Calculated properties

InAl$_2$As$_2$Bi (Pm) by rSCAN (remark: doubtful: it includes the strain energy of another functional's geometry) => ΔE$_f$ -0.31 eV atom⁻¹
Ba-Sr-Ag compound Ba$_2$SrAg (P4mm) by r²SCAN => ΔE$_f$ -0.11 eV atom⁻¹
yttrium aluminum indium oxide YAl$_2$InO$_6$ (R$\bar{3}$) by LDA (remark: doubtful: it includes the strain energy of another functional's geometry) => ΔE$_f$ -3.04 eV atom⁻¹
RbSbO$_2$ (C2/c) by r²SCAN => ΔE$_f$ -1.63 eV atom⁻¹
magnesium molybdenum nitride MgMoN$_2$ (P6$_3$/mmc) by r²SCAN => ΔE$_f$ -1.07 eV atom⁻¹
PbB2ZrSO5 (P1) by PBEsol => ΔE$_f$ -2.24 eV atom⁻¹
lithium strontium selenide Li$_2$SrSe$_2$ (P$\bar{3}$m1) by r²SCAN => ΔE$_f$ -1.81 eV atom⁻¹
Ir-Cu compound IrCu$_2$ (C2/m) by SevenNet-0 (machine-learned potential) => ΔE$_f$ 0.15 eV atom⁻¹
Rb2ZnBr4 (I4/mmm) by rSCAN (remark: doubtful: it includes the strain energy of another functional's geometry) => ΔE$_f$ -1.64 eV atom⁻¹
SrPdF6 (R-3) by PET-MAD-S 1.6+D3(BJ) (machine-learned potential) => ΔE$_f$ -2.56 eV atom⁻¹
inverse Heusler Mn$_2$NiGa (F$\bar{4}$3m) by HSE06 => ΔE$_f$ -0.22 eV atom⁻¹
KLiTl2O2 (Cm) by r²SCAN => ΔE$_f$ -1.13 eV atom⁻¹
NbTa4Mo (P3m1) by PET-OMat-S (machine-learned potential) => ΔE$_f$ -0.05 eV atom⁻¹
cesium rubidium gold iodide Cs$_5$RbAu$_4$I$_2$ (C2/m) by r2SCAN+D3(BJ)-ATM+SOC => ΔE$_f$ -0.77 eV atom⁻¹
lanthanum copper arsenide LaCuAs (P$\bar{6}$m2) by MS-B86bl => ΔE$_f$ -0.97 eV atom⁻¹
yttrium aluminum hafnium nitride Y$_3$AlHf$_2$N$_4$ (Cm) by HSE06+D3(BJ) => ΔE$_f$ -1.40 eV atom⁻¹
Pt$_3$S$_2$Se$_2$Te$_2$ (P3m1) by r2SCAN+D3(BJ) => ΔE$_f$ -0.41 eV atom⁻¹
BPO4 (F-43m) by WC => ΔE$_f$ -2.14 eV atom⁻¹
V-Pd-Au compound VPd$_2$Au (P4/mmm) by BLYP => ΔE$_f$ -0.21 eV atom⁻¹
ZnCdH2O2F2 (Pm) by PBEsol => ΔE$_f$ -1.60 eV atom⁻¹
Sc2InAl2N5 (R3m) by LDA => ΔE$_f$ -1.48 eV atom⁻¹
Ba4TeSe3 (R-3m) by optB88-vdW => ΔE$_f$ -2.11 eV atom⁻¹
KIrSe2 (R-3m) by r²SCAN => ΔE$_f$ -0.77 eV atom⁻¹
iridium tantalum oxide IrTaO$_4$ (I4$_1$md) by HSE06 => ΔE$_f$ -1.97 eV atom⁻¹
scandium indium aluminum nitride Sc$_2$In$_2$AlN$_5$ (R$\bar{3}$m) by r²SCAN => ΔE$_f$ -1.08 eV atom⁻¹
magnesium cadmium zinc oxide MgCd$_2$ZnO$_4$ (R3m) by r2SCAN+D4 (remark: doubtful: it includes the strain energy of another functional's geometry) => ΔE$_f$ -1.71 eV atom⁻¹
silver zinc aluminum oxide AgZn$_2$AlO$_4$ (I$\bar{4}$2m) by SevenNet-l3i5+D3(BJ) (machine-learned potential) => ΔE$_f$ -1.63 eV atom⁻¹
PdSO4 (C2/c) by r²SCAN (remark: doubtful: it relaxed to a cell whose proportions differ from the given one's by over 8%) => ΔE$_f$ -1.07 eV atom⁻¹
CaZnPH (R$\bar{3}$m) by N12 => ΔE$_f$ -0.59 eV atom⁻¹
Li$_2$VI$_3$F (Immm) by r²SCAN => ΔE$_f$ -1.52 eV atom⁻¹
InGaPAs (Pm) by r²SCAN => ΔE$_f$ -0.41 eV atom⁻¹
indium gallium aluminum arsenide InGa$_2$AlAs$_4$ (I$\bar{4}$2m) by r²SCAN => ΔE$_f$ -0.47 eV atom⁻¹